Calculated properties

We ran GGA-PBEsol on Sn2SiHfO8 [Pmmm] (remark: doubtful: the cell and its end members may not have kept one structure) and found that its energy relative to the composition-weighted average of Sn3HfO8 and Si3HfO8 in their Pmmm forms is 84.39 meV per atom.
We ran GGA-PBEsol on trigonal Ge3SSeTe [P3m1, #156] and found that its minimum optical phonon frequency ω_min at the Γ point (imaginary modes negative) is -94.21 1/cm.
When B(Be) in monoclinic BeBr2 [C2/c, #15] (1 out of 10) is calculated with PBE+D3(BJ), the energy of substitution is 4.60 eV.
When neutral Va(O) (next to 1 Hf and 2 Zr) in orthorhombic Zr2TiHfO8 [C222, #21] (36-atom cell, chemical potentials of the pure elements) is calculated with r²SCAN (remark: doubtful: it includes the strain energy of another functional's geometry), the formation energy E_f is 6.74 eV.
When B(C) (site 4 of 4) in monoclinic Sn2Si3C4Ge [Cm, #8] (1 out of 12) is calculated with MACE-MPA-0 (machine-learned potential), the energy of substitution is -0.43 eV.
We ran r²SCAN on the (11-20) trigonal Bi2AlGa surface [P3m1, #156] (film 8.9 angstroms in thickness) and found that its conduction band minimum below the vacuum level is 3.74 eV.
We ran PBE0@PBE on a sheet of monoclinic ZrHfS4 [C2/m, #12] (1-layer slab) and found that its calculated band gap is 2.72 eV.
We ran GGA-PBE on a (010) film of BaSrMg2 (about 8 Å thick (on the ordered crystal's own axes), with Rb for the outermost Ba) and found that its work function Φ is 2.44 eV.
When Bi(Te) (next to 3 Sb) in rhombohedral GeSb2SeTe3 [R3m, #160] (1 out of 12) is calculated with rev-vdW-DF2, the a-axis length is 4.206 angstrom, the c-axis length is 40.75 angstrom, the ⟨d_NN⟩ (dopant site, 3-fold coordination) is 3.018 angstrom and the relative variation of the volume per atom is -0.549 %.
We ran GGA-PBE on tetragonal TaVC2 [P4/mmm, #123] and found that its average DOS within approximately ±0.4 eV of the Fermi level is 0.519 states/eV per atom.
We ran GGA-PBEsol on a sheet of GaInSe2 and found that its conduction band minimum below the vacuum level is 4.04 eV.
We ran PET-OMat-S (machine-learned potential) on Sn3GeSi4C8 [R3m] and found that its B_0 is 162 GPa.
We ran GGA-PBE on neutral Va(Hf) in tetragonal ZrHfGe2S2 [P4mm, #99] (periodic cell with 24 atoms) and found that its average DOS within approximately ±0.4 eV of the Fermi level is 0.219 states/eV per atom.
When Sb substituting for Sn (site 2 of 2) in SnSiO4 [P2] (1 in 6) is calculated with GGA-PBEsol, the net magnetic moment of the simulation cell (spin only) is 1 Bohr magnetons and the maximum local spin moment is 0.172 Bohr magnetons.
We ran GGA-PBEsol on the (11-20) surface of Ga2Al3Sb5 [Cm] (8.7 Å film) and found that its conduction band minimum below the vacuum level is 4.17 eV.
When the (001) surface of LaLuO3 [Pnma] (5.8 Å film) is calculated with GGA-PBE, the ionization energy is 5.24 eV.
We ran rSCAN on a sheet of ZrSSe [P3m1] (1 layer) (remark: doubtful) and found that its ionization energy is 6.16 eV.
When a sheet of monoclinic TiHfSe2Te2 [P2/m, #10] (2 monolayers) is calculated with PBE+D3(BJ), the work function Φ is 4.96 eV.
We ran rSCAN on Cd4Hg2SeSTe4 [C2] and found that its directionally averaged hole effective mass (harmonic mean) is 0.135 m₀.
We ran rev-vdW-DF2 on cubic Sn3GeSe4 [Pm-3m, #221] and found that its density ρ is 5.927 g cm⁻³, its mean nearest-neighbour distance is 2.965 angstrom, its a-axis length is 5.931 angstrom, its average bond length from Sn to its 6 closest atoms is 2.965 angstrom and its average bond length from Ge to its 6 closest atoms is 2.965 angstrom.
When monoclinic AlGaIn2As3P [Cm, #8] is calculated with PET-OMAD-S (machine-learned potential), the B_0 is 62 GPa.
When a sheet of TiCdCl6 is calculated with GGA-PBE, the ionization energy is 7.67 eV.
We ran r²SCAN on tetragonal ZrTiHf2O8 [P-42m, #111] (remark: doubtful: the cell and its end members may not have kept one structure) and found that its energy relative to the composition-weighted average of Hf3ZrO8 and Ti3ZrO8 in their P-42m forms is -30.91 meV per atom.
When orthorhombic Bi2Sr2O4BrCl [Amm2, #38] is calculated with GGA-PBE, the density ρ is 5.945 g cm⁻³, the mean nearest-neighbour distance is 2.510 angstrom, the a-axis length is 5.705 angstrom, the lattice parameter b is 5.829 angstrom, the c-axis length is 12.98 angstrom and the average bond length from Br to its 20 closest atoms is 3.768 angstrom.
When RhPt [P4/mmm] is calculated with GGA-PBE, the average DOS within approximately ±0.4 eV of the Fermi level is 1.652 states/eV per atom.
When the (110) surface of Heusler TiCo2Sn [Fm-3m] (6.4 Å film) is calculated with r²SCAN (remark: doubtful: it includes the strain energy of another functional's geometry), the surface energy per unit area is 2.03 J/m2.
When the (11-20) rhombohedral PbMgSSe surface [R3m, #160] (film 4.0 angstroms in thickness) is calculated with GGA-PBE, the calculated band gap is 2.48 eV.
We ran r²SCAN on monoclinic ZrSe2 [P2_1/c, #14] and found that its calculated band gap is 0.65 eV. Measurements on ZrSe2 (1T, P-3m1) find a band gap of 1.1 eV.
We ran GGA-PBEsol on the (110) orthorhombic AlGaTa2 surface [Pmmm, #47] (film 4.6 angstroms in thickness) and found that its mean nearest-neighbour distance is 2.795 angstrom, its distance between the top and bottom atomic planes of the slab is 3.056 angstrom and its minimum nearest-neighbour distance is 2.784 angstrom.
When wurtzite AlN [P63mc] is calculated with HSE06@PBE, the calculated minimum vertical band gap is 5.619 eV. Experiment gives it a band gap of 6.02 eV (wurtzite, 298 K).
When trigonal Ga5InAs2Sb4 [P3m1, #156] is calculated with r²SCAN, the a-axis length is 4.285 angstrom and the c-axis length is 20.98 angstrom.
We ran r²SCAN on the (0001) hcp Ag surface (film 7.1 angstroms in thickness) (remark: doubtful) and found that its work function Φ is 4.48 eV. In experiments on Ag (fcc, Fm-3m), the work function is 4.3 eV.